Simulation summary

Q: What does PET-OMat-S (machine-learned potential) give for FeNi$_5$ (P4/mmm)?
A: The heat of formation is 0.0 eV atom⁻¹.

Task: estimate the r²SCAN result for Zn$_2$Cd$_4$Se$_3$Te$_3$ (Cm).
Answer: heat of formation -0.7 eV atom⁻¹